First-principles data

[harmonic transition-state theory on optB88-vdW//rev-vdW-DF2] *HCOOH → *COOH + *H on CH2CHCH2*-precovered Rh(111), 3.0 CH2CHCH2* nm⁻², 1.01 nm² cell (remark: the same calculation in rev-vdW-DF2 missed its lab check on clean surfaces' barriers): log10(k_f/s⁻¹) at 200 °C = 10.0, log10(k_f/s⁻¹) at 300 °C = 10.6, log10(k_f/s⁻¹) at 400 °C = 11.0, log10 of the reverse rate coefficient in s⁻¹ per surface site at 300 °C, for unit coverages of the reacting species = 4.1
[harmonic transition-state theory on r²SCAN+rVV10//rev-vdW-DF2] reaction Al(hfac)(CH3)* → Al(CH3)* + hfac* on Ru(0001), hfac: hexafluoroacetylacetonate (remark: the same calculation in rev-vdW-DF2 missed its lab check on barriers): log10(k_f/s⁻¹) at 200 °C = -0.2, log10(k_f/s⁻¹) at 300 °C = 2.2, log10(k_f/s⁻¹) at 400 °C = 3.9, log10 of the reverse rate coefficient in s⁻¹ per surface site at 300 °C, for unit coverages of the reacting species = 10.4
[harmonic transition-state theory on r²SCAN+rVV10//rev-vdW-DF2] cyclo[C(CH)CHCHCHCH]_ad + O_ad → cyclo[C(C)CHCHCHCH]_ad + OH_ad on the (211) surface of Ir (remark: the same calculation in rev-vdW-DF2 missed its lab check on barriers): log10 of the forward rate constant in s⁻¹ at 200 °C, per site at unit coverages = -0.6, log10 of the forward rate constant in s⁻¹ at 300 °C, per site at unit coverages = 1.8, log10 of the forward rate constant in s⁻¹ at 400 °C, per site at unit coverages = 3.5, log10 of the reverse rate coefficient in s⁻¹ per surface site at 300 °C, for unit coverages of the reacting species = -1.3
[harmonic transition-state theory on r²SCAN+rVV10//rev-vdW-DF2] CH3C(CH2)CH3(a) → CH3C(CH2)CH2(a) + H(a) on the Mo(321) facet (remark: the same calculation in rev-vdW-DF2 missed its lab check on barriers): log10(k_f/s⁻¹) at 200 °C = 10.9, log10(k_f/s⁻¹) at 300 °C = 11.2, log10(k_f/s⁻¹) at 400 °C = 11.4, log10 of the reverse rate coefficient in s⁻¹ per surface site at 300 °C, for unit coverages of the reacting species = 1.4, log10 of the reaction probability per incident gas molecule at 300 °C = 0.0